Task: estimate the PET-OMAD-S (machine-learned potential) result for the (100) surface of CaPd2As2 [I4/mmm] (8.6 Å film).
Answer: surface energy σ 0.81 J/m^2

Task: estimate the PET-OMAD-S (machine-learned potential) result for Ta₂NbP₃(010) [Amm2] (8.2-Å-thick slab) (remark: doubtful: the cell's symmetry or starting geometry may have kept it from a lower structure).
Answer: surface energy σ 2.54 J/m^2

Q: What does GGA-PBEsol give for LuYO₃(11-20) [P3m1] (7.2-Å-thick slab)?
A: The surface energy σ is 1.56 J/m^2.

Task: estimate the GGA-PBE result for HfNb₂C₃(100) [C2/m] (4.8-Å-thick slab).
Answer: surface energy σ 3.33 J/m^2